Calculated properties

At the rev-vdW-DF2 level, the elementary step PF3* + * → PF2* + F* on NiAl(100) with Al termination (remark: further bonds break past the saddle) shows a P-F distance in the transition state (breaking bond) of 2.23 Å, a magnitude of the transition state's imaginary frequency (rigid slab) of 200 cm-1, a net Bader charge on the adsorbate in the transition state of -2.12 e and a zero-point correction to the forward barrier of -0.02 eV.